Calculations on the (100) surface of Y2Cu2O5 [C2/m] (22.9 Å film) with OFR2 yield a work function of 4.74 eV. With HSE, we obtain for a (100)-cut slab of BaCoNiP₂ (thickness of about 8 Å, with substitution of the outermost Ba by Ca) a work function of 4.15 eV. With GGA-PBEsol, we obtain for Fe₄Pt₃Pd₂ (001) [C2/m, #12] (7.7 Å thick film) a work function of 4.95 eV. Calculations on ZrPd₂Ag (110) [P4/mmm, #123] (4.8 Å thick film) with HSE (remark: doubtful) yield a work function of 4.11 eV. With GGA-PBEsol, we obtain for Fe₂Pd₈Ag (100) [C2/m, #12] (6.6 Å thick film) a work function of 4.61 eV. With vdW-DF2, we obtain for BaCa₃Pd (101̄0) [P6₃/mmc, #194] (14.1 Å thick film) a work function of 2.79 eV. With r²SCAN, we obtain for MgScGa (001) [Pnma, #62] (16.6 Å thick film) a work function of 3.96 eV. With LDA, we obtain for SrCaAg (110) [C2/m, #12] (8.1 Å thick film) a work function of 1.65 eV. Calculations on Ti₂InN MAX phase (112̄0) (7.6 Å thick film) with GGA-PBEsol yield a work function of 3.58 eV. With HSE, we obtain for SrMg₂Y (110) [P4/mmm, #123] (11.1 Å thick film) a work function of 3.25 eV. Calculations on ZrTaAlC (101̄0) [P6₃mc, #186] (8.2 Å thick film) with HSE12s yield a work function of 4.01 eV. With GGA-PBEsol, we obtain for a (110)-cut slab of Ta₃In (thickness of about 7 Å, with substitution of the outermost In by Mg) a work function of 4.69 eV.